compound	space group	functional	atomic volume [Å3/atom]
Mg2TeI2	R-3m	r2SCAN+rVV10	31
monoclinic Y5SnTe5	C2/m, no. 12	r2SCAN+rVV10	32